Within PBEsol, P on Ta's site at the 1/2⟨111⟩ 71° mixed dislocation in Ta in Im-3m (Burgers vector 1/2⟨111⟩, line along ⟨111⟩, glide plane (110), one defect per 8.5 Å of line) (remark: the same calculation in r2SCAN missed its lab check) is found to have a binding energy to the dislocation (positive if they attract) of 1.64 eV.